Simulation summary

According to PBEsol, PrH3 (space group #12) has an enthalpy of formation of -0.59 eV/atom.
According to r2SCAN+rVV10, Bi2SnS5 (space group #31) has an enthalpy of formation of -0.43 eV/atom.
According to r2SCAN, Cu2Au4O3 (space group #5) has an enthalpy of formation of -0.36 eV/atom.
According to r2SCAN+rVV10, GeNbSb2O5 (space group #4) (spin polarization neglected) has an enthalpy of formation of -1.81 eV/atom.
At the r2SCAN+rVV10 level, PbSnTe2 (space group #123) shows an enthalpy of formation of -0.38 eV/atom.
At the r2SCAN+rVV10 level, Zr3CO4 (space group #11) shows an enthalpy of formation of -3.04 eV/atom.
At the r2SCAN level, ScGaO2 (space group R-3m) shows an enthalpy of formation of -2.60 eV/atom.
At the r2SCAN level, YAgIn (space group Imm2) (no spin) shows an enthalpy of formation of -0.51 eV/atom.
At the r2SCAN level, LiCaNdF6 (space group P3) shows an enthalpy of formation of -4.07 eV/atom.
According to r2SCAN+rVV10, CoPtGa2Te6 (space group P21/m) has an enthalpy of formation of -0.32 eV/atom.
At the r2SCAN level, ZrSnGe2 (space group #194) shows an enthalpy of formation of -0.17 eV/atom.
According to r2SCAN+rVV10, CrRuTe3 (space group #11) has an enthalpy of formation of -0.34 eV/atom.
At the r2SCAN level, SrMgPF (space group #62) shows an enthalpy of formation of -2.17 eV/atom.
According to r2SCANh, BaSrLuBiO6 (space group #7) has an enthalpy of formation of -2.65 eV/atom.
At the r2SCAN level, NbMoSn2 (space group #25) shows an enthalpy of formation of 0.02 eV/atom.
At the r2SCAN level, Zn2O (space group #166) shows an enthalpy of formation of -0.83 eV/atom.
According to r2SCAN+rVV10, CuIn3Te5 (space group P3m1) has an enthalpy of formation of -0.35 eV/atom.
At the r2SCAN level, Fe9Si (space group #166) shows an enthalpy of formation of -0.10 eV/atom.
At the r2SCAN level, rhombohedral Cr2S3 (space group #148) shows an enthalpy of formation of -1.06 eV/atom. In experiments on Cr2S3 (phase not stated), the formation enthalpy is -110 kcal/mol (298 K).
According to r2SCAN+rVV10, Au5Ge2As3 (space group P-1) has an enthalpy of formation of -0.05 eV/atom.
At the r2SCAN+rVV10 level, ZnTe (space group #136) shows an enthalpy of formation of -0.47 eV/atom. As measured, ZnTe (zincblende, F-43m) has a formation enthalpy of -119.2 kJ/mol (298 K).
According to r2SCAN, Co2Ru5 (space group C2/m) has an enthalpy of formation of 0.02 eV/atom.
According to r2SCAN, BaTaAg (space group #65) has an enthalpy of formation of -0.10 eV/atom.
At the r2SCAN+rVV10 level, CdMoTe2 (space group #12) shows an enthalpy of formation of -0.34 eV/atom.